diamond cubic Si (Fd-3m), Al on Si's site next to interstitial O, net spin 1 μB at charge 0 and 0 μB at charge -1; HSE06 (remark: one charge is never the lowest (negative U); such values missed their lab check); effective phonon energy (charge 0, along the 0/-1 configuration coordinate): 22 meV; relaxation energy (charge -1, from the geometry of charge 0): 0.26 eV; Huang Rhys factor (charge -1, from the geometry of charge 0): 9.0; effective phonon energy (charge -1, along the 0/-1 configuration coordinate): 29 meV; emission width at 0 K (electron capture at charge 0): 0.20 eV
InGaZnO4 (P2/m, #10), Hf-O pair (Hf_In–O_i), with its cations ordered, on the In site with 6 O neighbours at a mean 2.19 Å, net spin 1 μB at charge +2 and 0 μB at charge +1; HSE06 (remark: such values missed their lab check); effective phonon energy (charge +2, along the +2/+1 configuration coordinate): 27 meV; relaxation energy (charge +1, from the geometry of charge +2): 1.52 eV; Huang Rhys factor (charge +1, from the geometry of charge +2): 44; effective phonon energy (charge +1, along the +2/+1 configuration coordinate): 31 meV; emission width at 0 K (electron capture at charge +2): 0.55 eV
wurtzite ZnO (P63mc), interstitial O, net spin 1 μB at charge +1 and 0 μB at charge 0; r²SCAN (remark: one charge would lose its carrier to a band; such values missed their lab check); effective phonon energy (charge +1, along the +1/0 configuration coordinate): 18 meV; relaxation energy (charge 0, from the geometry of charge +1): 0.79 eV; Huang Rhys factor (charge 0, from the geometry of charge +1): 22; effective phonon energy (charge 0, along the +1/0 configuration coordinate): 31 meV; emission width at 0 K (electron capture at charge +1): 0.48 eV
MgO (Fm-3m, #225), Ag replacing Mg (AgMg), net spin 1 μB at charge +2 and 2 μB at charge +1; r²SCAN (remark: one charge would lose its carrier to a band; such values missed their lab check); effective phonon energy (charge +2, along the +2/+1 configuration coordinate): 55 meV; relaxation energy (charge +1, from the geometry of charge +2): 1.08 eV; Huang Rhys factor (charge +1, from the geometry of charge +2): 15; effective phonon energy (charge +1, along the +2/+1 configuration coordinate): 63 meV; emission width at 0 K (electron capture at charge +2): 0.70 eV